When Au2F5 (space group P-1) is calculated with r2SCAN shifted to the HSE06 gap, the theoretical energy difference ΔE (absorption onset minus band gap) is 0.14 eV, the threshold energy for direct absorption of 10 per micrometer is 1.95 eV, the direct optical absorption coefficient α at λ = 589 nm is 18 per μm and the ideal solar conversion efficiency of a 0.5 micron thick PV cell without phonon-assisted absorption is 24.6 %.
When Bi2Sn3S6 (space group C2/m) is calculated with r2SCAN+rVV10 shifted to the HSE06 gap, the theoretical energy difference ΔE (absorption onset minus band gap) is 0.41 eV, the threshold energy for direct absorption of 10 per micrometer is 1.55 eV, the direct optical absorption coefficient α at λ = 589 nm is 28 per μm and the ideal solar conversion efficiency of a 0.5 micron thick PV cell without phonon-assisted absorption is 10.9 %.